First-principles data

Formula & System & Method & Remark & Effective number of neighbours coordinating strontium & Maximum displacement of strontium atoms from their ideal sites [Å] & Average bond length at the Ti sites [Å] & Shortest nearest-neighbour bond length at Ti sites [Å] & Effective number of neighbours coordinating titanium & Maximum displacement of titanium atoms from their ideal sites [Å] \\
\hline
Sr/Zr co-doped BaTiO₃ perovskite (1 Sr replacing Ba and 1 Zr replacing Ti per 8 f.u.) & one quasi-random cell, stress-free, space group R3m & r²SCAN+rVV10 & not checked against measurements & 11.4 & 0.18 & 1.944 & 1.862 & 5.1 & 0.20 \\
RP-phase Sr₄Ti₃O₁₀ with 2 Pb_Sr per 2 f.u. & lowest arrangement found, stress-free, space group P-1 & r²SCAN+rVV10 & not checked against measurements & 10.5 & 0.06 & 1.951 & 1.851 & 5.9 & 0.03 \\